DFT results

Task: estimate the SevenNet-0 (machine-learned potential) result for Zr$_{4}$TiIn$_{5}$ (space group #123).
Answer: bulk modulus 94 GPa

Q: What does PET-OMat-S (machine-learned potential) give for MnFe$_{2}$Al$_{4}$ (space group #166) (remark: not the ground state)?
A: The bulk modulus is 124 GPa.

Q: What does PET-MAD-S 1.6 (machine-learned potential) give for LaHfP2 (space group R-3m)?
A: The bulk modulus is 98 GPa.

Q: What does HSE06 give for RbTlSc2Te4 (space group P-6m2)?
A: The bulk modulus is 33 GPa.

Task: estimate the r2SCAN result for W2IrCo2Si4 (space group P3m1).
Answer: bulk modulus 217 GPa

Task: estimate the PBEsol result for MoCr$_{4}$Al (space group #216).
Answer: bulk modulus 242 GPa

Q: What does PBEsol give for CuGaSi$_{2}$O$_{6}$ (space group #146)?
A: The bulk modulus is 207 GPa.

Q: What does r2SCAN give for Nb$_{8}$Re (space group #139)?
A: The bulk modulus is 192 GPa.

Q: What does MACE-MPA-0 (machine-learned potential) give for MnCoTiSi$_{2}$ (space group #119)?
A: The bulk modulus is 168 GPa.

Task: estimate the r2SCAN result for Lu$_{3}$Co$_{2}$Zn (space group #123).
Answer: bulk modulus 82 GPa

Task: estimate the MACE-MPA-0 (machine-learned potential) result for Au2InO4 (space group I41/a).
Answer: bulk modulus 119 GPa

Task: estimate the PBEsol result for CsMgP (space group #129).
Answer: bulk modulus 23 GPa

Q: What does PBEsol give for ZrAgAl (space group P-62m)?
A: The bulk modulus is 124 GPa.

Q: What does PBEsol give for ThSeF$_{2}$ (space group #59)?
A: The bulk modulus is 115 GPa.

Task: estimate the r2SCAN result for Nb$_{6}$MnIn (space group #200).
Answer: bulk modulus 183 GPa

Task: estimate the PBEsol result for Pd6Cu2B (space group Fm-3m).
Answer: bulk modulus 184 GPa

Task: estimate the PBEsol result for Sc$_{2}$InS (space group #194).
Answer: bulk modulus 83 GPa

Task: estimate the r2SCAN+D3(BJ) result for C$_{6}$H$_{18}$B$_{3}$Cl$_{6}$N$_{3}$Ge$_{3}$ (space group #161) (in the C$_{6}$H$_{18}$B$_{3}$Cl$_{6}$N$_{3}$Si$_{3}$ lattice).
Answer: bulk modulus 13 GPa

Q: What does PET-OMat-S (machine-learned potential) give for CoPtSi$_{4}$ (space group #123)?
A: The bulk modulus is 151 GPa.

Q: What does SevenNet-l3i5 (machine-learned potential) give for Fe$_{10}$InSn (space group #12)?
A: The bulk modulus is 148 GPa.

Q: What does MACE-MPA-0 (machine-learned potential) give for BaSr$_{5}$O$_{6}$ (space group #12)?
A: The bulk modulus is 82 GPa.

Q: What does r2SCAN give for ScC$_{2}$ (space group #15)?
A: The bulk modulus is 108 GPa.

Q: What does PBEsol give for CuInSn$_{6}$ (space group #148)?
A: The bulk modulus is 51 GPa.

Task: estimate the PBEsol result for TaCu$_{2}$Al$_{5}$ (space group #139).
Answer: bulk modulus 129 GPa